* an O vacancy near the interface of SiO2 on Si(110), 3.4 Å into the amorphous SiO2 from interface 2, at a site bonded to 2 Si: TASK (remark: one site in one model; a metastable level in HSE06; the carrier is trapped on other atoms nearby; its rebonding leaves an atom further out short of a bond; the same calculation in HSE06 missed its lab check) defect level (+2/+1) above E_V of silicon 0.08 eV
* V_Si near the HfSiO4/Si(001) interface, Si region, 1.8 Å from its upper (001) boundary with HfSiO4 (interface no. 1), 4 Si in the site's first coordination shell: DFT-HSE06 (remark: one site in one model; a nearby site is lower; a lower state of another sort isn't counted; the defect moves or rebonds away from this site; this method missed its lab check) defect level (+2/+1) above E_V of silicon 0.01 eV, depth of the (+2/+1) transition level below the Si conduction band edge 1.12 eV, E_t − E_v (+2/+1), a-HfSiO4 2.78 eV, E_C − E_t (+2/+1, a-HfSiO4) 3.12 eV
* V_Si near the Si4O5N2/Si(001) interface, 7.7 Å on the Si side of interface 1, site bonded to 4 Si atoms: HISS (remark: one site in one model; a broken-symmetry spin state; the same calculation in HSE06 missed its lab check) defect level (0/-1) above E_V of silicon 1.10 eV